DFT results

| compound | symmetry | system | theory | result |
|---|---|---|---|---|
| Ni2AlP | P21/c | - | r2SCAN+rVV10 | formation energy per atom -0.57 eV/atom |
| Sr2Cu2ZrSe5 | C2/m | neutral Cu vacancy, 30-atom cell, from the pure elements | PET-OMat-S (machine-learned potential) | defect formation energy 0.39 eV |
| IrSbP(001) | P21/c | 8.6 Å film | r2SCAN | work function Φ 4.77 eV |
| Sr5SnSe6(010) | C2/m | 13.1 Å film | LDA | ionization energy 3.44 eV |
| Ru4Rh3Ni(11-20) | P-6m2 | 5.4 Å film | HSE06 | calculated band gap 0.00 eV |
| V2Rh3(010) | Immm | 7.1 Å film | PBEsol | near-Fermi-level density of states (DOS, window half-width ≈ 0.2 eV) 1.241 states/eV per atom |
| Sc3RhGa2 | P4/mmm | neutral point defect Vac_Ga, 24-atom cell | r2SCAN | near-Fermi-level density of states (DOS, window half-width ≈ 0.4 eV) 0.496 states/eV per atom |
| La3Pt8Ni | R-3m | Y substituting for La (20-fold site), 1 in 12 | PBEsol | substitutional energy 0.43 eV |